The (110) surface of Na5WO4N in Cmc21 (ending in half a plane of Na over N, O, half a plane of Na and NaWO, from the bulk band edges) was studied in r2SCAN meta-GGA, where its ionization potential equals 4.19 eV.
Within r2SCAN meta-GGA, the (001) face of orthorhombic RuSrO3 (terminated by 2 O over O) is found to have an electron work function of 4.33 eV. Experiment gives RuSrO3 (Pnma) a work function of 4.95 eV.
Within r2SCAN meta-GGA, the (111) face of Mg2BO3F in Pnma (terminated by half a layer of Mg2B2O6 over F) is found to have a surface energy of 1.20 J/m2.
Electron self-trapping in RuP3 in P-1 was studied in r2SCAN meta-GGA (remark: no self-trapped carrier was found), where its polaron binding energy equals 0.00 eV.
Within r²SCAN with HSE06 band edges, As incorporated on the S sublattice in Li4P2S6 in P-3m1 (Wyckoff 6i, x = 0.23, y = 0.77, z = 0.24, growth conditions giving the defect its lowest formation energy) is found to have an E_form (EF at midgap) of 1.61 eV.
Within r²SCAN+rVV10, a neutral S vacancy in Ge4Se3S in P-1 (S-rich) is found to have an E_form of 2.55 eV.
The (001) surface of BiN2F3 in P21/m (ending in N over N, from the bulk band edges) was studied in HSE06 hybrid DFT, where its electron affinity χ equals 2.18 eV.
Within r²SCAN with HSE06 band edges, a vacant Ga site in Ga2SiSe in I-42d (growth conditions giving the lowest defect formation energy) is found to have an E_form (EF at midgap) of 1.84 eV.
Within r²SCAN+rVV10, the (10-1) face of HfS3 in P21/m (terminated by S over 2 S, from the bulk band edges) is found to have an ionization potential of 5.97 eV.
Within HSE06 hybrid DFT, C on O's site next to C on O's site in alpha-Al2O3 in R-3c (remark: C_O–C_O(+4) may not be converged; the host may rearrange around C_O–C_O(+4); a level of C_O–C_O may be missing) is found to have a net spin moment at charge +4 of 0 μ_B.
The (110) face of GaNi3 in Pm-3m (terminated by half a layer of NiGa over 2 Ni) was studied in r2SCAN meta-GGA, where its m_loc of the uppermost Ni sites equals 0.53 μ_B.
Within r2SCAN meta-GGA, the (010) face of MnBi4S7 in C2/m (terminated by MnBi4S7 over MnBi4S7) is found to have a m_loc of the uppermost Mn sites of 4.14 μ_B.
S on O's site in C16H12N2O8 in P-1 (site 2i at 0.25 0.5 0.7) was studied in r²SCAN+rVV10 with HSE06 band edges, where its number of unpaired electrons in the +1 charge state equals 1 and its number of unpaired electrons in the 0 charge state equals 0.00.
Within HSE06 hybrid DFT, Ag_{i} migration in 4H-SiC (+1 charge state) is found to have a migration energy barrier Em parallel to the (0 0 1) plane of 0.46 eV.
Within PBE0, C on B's site next to interstitial H in BN in F-43m is found to have a complex binding energy for C_{B}^• + H_{i}^• ⇌ (C_{B}–H_{i})^•• (positive if bound) of -0.66 eV, a complex binding energy for C_{B}^• + H_{i}^× ⇌ (C_{B}–H_{i})^• (positive if bound) of 1.75 eV, a complex binding energy for C_{B}^• + H_{i}′ ⇌ (C_{B}–H_{i})^× (positive if bound) of 3.12 eV and a complex binding energy for C_{B}′ + H_{i}′ ⇌ (C_{B}–H_{i})′′ (positive if bound) of 2.19 eV.
The (010) surface of Ca3IrO6 in P21/c (ending in O over O, from the bulk band edges) was studied in r2SCAN meta-GGA, where its electron affinity χ equals 5.06 eV.
Within r²SCAN with HSE06 band edges, Ge incorporated on the P sublattice in PtSi3P2 in P1 (Wyckoff 1a (0.44, 0.68, 0.33), at the chemical potential limit that most favors the defect) is found to have a formation energy at the VBM for charge state 0 of 1.00 eV and a formation energy at the VBM for charge state -1 of 1.01 eV.
Within r²SCAN+rVV10 with HSE06 band edges, interstitial Cl in 2H-WSe2 in P63/mmc (growth conditions giving the lowest defect formation energy) is found to have a formation energy at the VBM for charge state +1 of 3.54 eV and a formation energy at the VBM for charge state -1 of 3.94 eV.
CrZr3Se8 in R-3m was studied in r²SCAN+rVV10, where its magnetization M equals 0.00 μB per atom.
The (111) face of SnHgAg2Te2Se2 in Fmm2 (terminated by half a layer of Te over Ag) was studied in r²SCAN+rVV10, where its electron work function equals 5.46 eV.
The (0001) face of Nb2O3F3 in R-3m (terminated by half a layer of F over Nb) was studied in r2SCAN meta-GGA, where its electron work function equals 5.22 eV.
The (20-1) face of CdCu2GeTeSe3 in Cm (terminated by CdSe2 over Ge, from the bulk band edges) was studied in HSE06 hybrid DFT, where its ionization potential equals 5.58 eV.
Within r²SCAN with HSE06 band edges, a Ca-on-Zn antisite in ZnCa5O6 in C2/m (growth conditions giving the lowest defect formation energy) (remark: further charges may be stable; Its formation energy is below zero at every Fermi level, so either the crystal takes up this defect in bulk, or a competing phase that would limit it isn't listed) is found to have a formation energy at the VBM for charge state 0 of -0.54 eV.
The (111) face of InF2 in C2/c (terminated by F over F, from the bulk band edges) was studied in HSE06 hybrid DFT, where its ionization potential equals 5.51 eV.